Calculated properties

1. Nb8RuIr3Co12 [R-3m]: PBEsol DOS within ~0.4 eV of E_F 1.464 states/eV per atom
2. Rh3Ni2CuAl6 [C2/m]: r2SCAN mean atomic volume 12.8 Å^3/atom
3. Mg3Hf2TiN6(100) [C2/m], 6.6 Å film: HSEsol CBM depth below vacuum 2.61 eV
4. rhombohedral BaBiO3 [R-3], Ag substituting for Bi (site 1 of 2), 12.5% Ag: HSE06 calculated width of the largest electronic gap close to E_F 0.428 eV, calculated occupied-unoccupied gap 0.000 eV